First-principles data

According to PET-OMAD-S (machine-learned potential), Sc2AuAg intermetallic [Pmma, orthorhombic] has a ΔE_f of -0.46 eV per atom. At the r2SCAN meta-GGA level, FeCoPd4Si10 [C2/m] (remark: doubtful) shows a ΔE_f of -0.01 eV per atom. At the HSE06 hybrid DFT level, CsAlS2 (cesium aluminum sulfide) [C2/c, monoclinic] shows a ΔE_f of -1.47 eV per atom. According to rVV10, TiTa2VS8 (titanium tantalum vanadium sulfide) [P2/m, monoclinic] has a ΔE_f of -1.19 eV per atom. According to DFT (PBEsol), ScOs2 intermetallic [Fd-3m, cubic] has a ΔE_f of -0.28 eV per atom. According to RPA@r²SCAN, BaP [P-6m2] has a ΔE_f of -1.12 eV per atom. According to AM05, VMoPt8 intermetallic [P4/m, tetragonal] (remark: doubtful: it includes the strain energy of another functional's geometry) has a ΔE_f of -0.32 eV per atom. At the SevenNet-l3i5 (machine-learned potential) level, TiTa3Nb2Ru6 [P4mm] shows a ΔE_f of -0.36 eV per atom. According to DFT (PBEsol), Ta2Ru4NiRh intermetallic [P4/mmm, tetragonal] has a ΔE_f of -0.30 eV per atom. According to PET-OMat-S (machine-learned potential), BaZn2Si (barium zinc silicide) [P63/mmc, hexagonal] has a ΔE_f of -0.16 eV per atom. At the PET-OMAD-S (machine-learned potential) level, Ag6AsPS8 [Pm, monoclinic] shows a ΔE_f of -0.14 eV per atom. According to BEEF-vdW, Mn4AgC2As [P-6m2] has a ΔE_f of -0.02 eV per atom. At the r2SCAN meta-GGA level, Ag7Ni2 [I4/mmm] shows a ΔE_f of 0.15 eV per atom. According to r²SCAN+rVV10, Ag3CoCu6Al2 [Cm] (remark: doubtful: it includes the strain energy of another functional's geometry) has a ΔE_f of 0.03 eV per atom. At the MACE-MPA-0 (machine-learned potential) level, K3OsS4 (potassium osmium sulfide) [I4/mmm, tetragonal] (remark: doubtful: it relaxed to a cell whose proportions differ from the given one's by over 8%) shows a ΔE_f of -0.53 eV per atom. According to PET-OMat-S (machine-learned potential), Ta3Mo4 intermetallic [I4mm, tetragonal] has a ΔE_f of -0.13 eV per atom. According to LAK, Ti3Cu intermetallic [Pm-3m, cubic] (remark: doubtful: it includes the strain energy of another functional's geometry) has a ΔE_f of 0.09 eV per atom. According to HSE06 hybrid DFT, Zr6PdSn intermetallic [P3, trigonal] has a ΔE_f of -0.38 eV per atom. At the SevenNet-l3i5 (machine-learned potential) level, ordered Ba0.5Sr0.5Nb2O6 [P2/m, monoclinic] shows a ΔE_f of -2.75 eV per atom. At the vdW-DF-cx level, Ni3Au3Sn2 intermetallic [Pm, monoclinic] (remark: doubtful: it includes the strain energy of another functional's geometry) shows a ΔE_f of -0.02 eV per atom. According to r2SCAN meta-GGA, Rh7Ge [Pmm2] has a ΔE_f of -0.08 eV per atom. According to DFT (PBEsol), MgCd3Zn2Te6 [Cm] has a ΔE_f of -0.44 eV per atom. At the AM05 level, Ti6VAl5 intermetallic [P2/m, monoclinic] (remark: doubtful: it includes the strain energy of another functional's geometry) shows a ΔE_f of -0.33 eV per atom. According to DFT (PBEsol), Pb2Cd3SeTe4 [Cm] has a ΔE_f of -0.28 eV per atom. According to r2SCAN meta-GGA, SrIrIn2 [Cmcm] has a ΔE_f of -0.53 eV per atom. At the DFT-LDA level, RhTeBr [R3m, rhombohedral] shows a ΔE_f of -0.56 eV per atom. According to r2SCAN meta-GGA, RbVS2O8 [C2/m, monoclinic] has a ΔE_f of -1.96 eV per atom. At the r2SCAN meta-GGA level, Sc4As2PSe [P4/mmm, tetragonal] shows a ΔE_f of -1.74 eV per atom. According to SCAN+rVV10, Ti2Fe intermetallic [I4/mmm, tetragonal] (remark: doubtful: it includes the strain energy of another functional's geometry) has a ΔE_f of -0.21 eV per atom. At the HSE06 hybrid DFT level, Ti3B2O [C2/m, monoclinic] (remark: doubtful: it includes the strain energy of another functional's geometry) shows a ΔE_f of -1.32 eV per atom. At the PET-OMat-S (machine-learned potential) level, HgMnSeTe [P-4m2, tetragonal] (remark: not the ground state) shows a ΔE_f of -0.21 eV per atom. According to SCAN, RbKNaSb (rubidium potassium sodium antimonide) [P-3m1, trigonal] has a ΔE_f of -0.51 eV per atom.